Computed values

[DD-PBE0] H interstitial in amorphous In-Ga-Zn-O (In:Ga:Zn = 5:1:3), sample #2 (168 atoms), Fermi level at the CBM, relative to ½H₂ (remark: a learned potential made the glass; not checked against measurements): formation energy at the most stable site in charge state +1 = -1.34 eV, energy of formation at the most favourable site (charge -1, only the hydride included at -1) = 0.04 eV
[HSE06 (relaxed in HSE06)] H interstitial in amorphous In-Ga-Zn-O (In:Ga:Zn = 1:2:1), sample #2 (171 atoms), Fermi level at the CBM, relative to ½H₂ (remark: a learned potential made the glass; not checked against measurements): formation energy at the most stable site in charge state +1 = -0.95 eV, energy of formation at the most favourable site (charge -1, only the hydride included at -1) = 0.55 eV
[DFT (r2SCAN)] hydrogen interstitial (H_i) in amorphous In-Zn oxide with In:Zn = 5:1, sample #7 (174 atoms), Fermi level at the CBM, relative to ½H₂ (remark: a learned potential made the glass; not checked against measurements; the trap may ionise in a larger cell): defect formation energy at the lowest-energy site (q = -1, OH beside two trapped electrons) = 0.78 eV
[hybrid DFT (HSE06)] an O vacancy in amorphous In-Ga-Zn oxide (In:Ga:Zn = 2:3:1), 174-atom sample no. 4, Fermi level at the conduction band minimum, against ½O2 (remark: a learned potential made the glass; not checked against measurements; corrected for the glass's own relaxation): formation energy at the most stable site in charge state +2 = 2.39 eV